Computed values

MnCa2O3 (space group No. 71) was studied in r2SCAN+U, where its electron effective mass m* equals 0.49 m₀. Na3Nd2DyTe6 (space group C2/m) was studied in r2SCAN+rVV10, where its electron effective mass m* equals 0.44 m₀. Within r2SCAN+U, VCrNaCl6 (space group No. 163) is found to have an electron effective mass m* of 17.00 m₀. Within r2SCAN+rVV10, Th3P4-type Th3As4 is found to have an electron effective mass m* of 0.35 m₀. Within r2SCAN+rVV10, NpLa3K4Te8 (space group No. 166) is found to have an electron effective mass m* of 0.64 m₀. Within r2SCAN+rVV10, GaKRb2Cl6 (space group No. 164) is found to have an electron effective mass m* of 0.67 m₀. SnZnLa2Se5 (space group No. 36) was studied in r2SCAN+rVV10, where its electron effective mass m* equals 1.20 m₀. Within r2SCAN+rVV10, VTi2Na3Te6 (space group No. 12) is found to have an electron effective mass m* of 1.80 m₀. Zr3YF15 (space group No. 15) was studied in r2SCAN, where its electron effective mass m* equals 9.60 m₀. Within r2SCAN+rVV10, C19H10O3 (space group No. 2) is found to have an electron effective mass m* of 8.50 m₀. Within r2SCAN+rVV10, ordered Sr0.75Ca0.25Br2 (space group No. 166) is found to have an electron effective mass m* of 0.51 m₀. cubic YOF (space group No. 216) was studied in r2SCAN, where its electron effective mass m* equals 2.20 m₀. Within r2SCAN, MgSrF4 (space group No. 14) is found to have an electron effective mass m* of 0.53 m₀. Within r2SCAN, PbTlLiF4 (space group No. 11) is found to have an electron effective mass m* of 1.10 m₀. AlMnTlF6 (space group No. 74) was studied in r2SCAN+U, where its electron effective mass m* equals 1.50 m₀. Within r2SCAN+rVV10, ThAuRbTe3 (space group No. 63) is found to have an electron effective mass m* of 1.10 m₀. Within r2SCAN+rVV10, (C6H8N4)I2 (space group No. 12) is found to have an electron effective mass m* of 2.40 m₀. Pd2CoF9 (space group No. 5) was studied in r2SCAN+U, where its electron effective mass m* equals 1.70 m₀. Within r2SCAN+rVV10, OsTlLiBr6 (space group No. 163) is found to have an electron effective mass m* of 18.00 m₀. Within r2SCAN, ZrHo3Li3S8 (space group No. 166) is found to have an electron effective mass m* of 0.67 m₀. Within r2SCAN, MgBaH3F (space group No. 63) is found to have an electron effective mass m* of 0.47 m₀. Nb-1212 (NbCu2GdSr2O8) (space group No. 140) was studied in r2SCAN, where its electron effective mass m* equals 1.10 m₀. Within r2SCAN, δ-AlO3H3 is found to have an electron effective mass m* of 0.44 m₀. Within r2SCAN, Li2O2 (space group No. 62) is found to have an electron effective mass m* of 0.82 m₀.